TASK gives V_O near the a-HfO2/a-Al2O3 interface (site in the amorphous Al2O3 film, 1.9 Å off interface 2, bonds to 3 aluminum and 1 hafnium) (remark: one site in one model; a nearby site is lower; a lower state of another sort isn't counted; not converged with the cell's size; a lower structure may be missing; the same calculation in HSE06 missed its lab check) a defect level (+2/0) above EV of a-HfO2 of 3.46 eV. DFT-r2SCAN predicts that hydrogen interstitial near the heterointerface of an amorphous HfO2 film on amorphous SiO2 (host a-SiO2, depth from interface 2: 2.5 Å, bonded neighbors: 1 O at q = +1, 1 Si at q = -1) (remark: one site in one model; a metastable level in HSE06; includes a wider rearrangement of the stack; the H stays a proton, with its electrons on the stack's own atoms; not converged with the cell's size; the same calculation in HSE06 missed its lab check) has a defect level (0/-1) above EV of a-HfO2 of 1.43 eV.